Formula; Space group; Method; Lowest optical-branch frequency at the BZ center (negative for an imaginary mode) [cm⁻¹]
Ag₅Cu; Amm2; PET-OMAD-S (machine-learned potential); 28.07
Cu₂FrRbTe₂; Cm; PBEsol; 31.80
IrNi; I41/amd; PBEsol; 152.2
CoAg2Cu3; P-3m1; PBEsol; 48.65